With PBEsol, we obtain for the (001) surface of NiCu in P4/nmm (21.1 Å film) a DOS at the Fermi level of 1.302 states/eV per atom, an electron spin polarization in an energy window around EF of -66.54 % and a highest spin moment of any atom of 0.434 Bohr magnetons.